Calculated properties

Formula & Space group & Case & Method & Remark & Result \\
\hline
Ag1 Ba1 Ga2 In1 & Imm2 & - & SevenNet-l3i5 (machine-learned potential) & without LO-TO splitting & maximum zone-center phonon frequency (no LO-TO splitting) 165 1/cm \\
C2 Cd1 N2 Se2 & P2$_1$/c & - & r2SCAN & doubtful & average electron effective mass 0.98 m0 \\
Ni4 Pd5 & Immm & [100] axis strained uniaxially by -1% & r2SCAN & - & average volume per atom 13.3 A^3/atom \\
Ge2SeTe & Pmn21 & - & GW (G₀W₀@r2SCAN) & - & computed minimum direct energy gap 1.101 eV \\